Computed values

Task: estimate the PBE+D3(BJ) result for NaSH [R3m].
Answer: structural energy difference relative to the Pbcm form -2.48 meV per atom

Q: What does PBEsol give for α-WO₃ [P4/ncc]?
A: The structural energy difference relative to the Pbcm form is 4.63 meV per atom.

Q: What does optB88-vdW give for PbO (lead oxide) [Fm-3m]?
A: The structural energy difference relative to the Pbcm form is 79.57 meV per atom.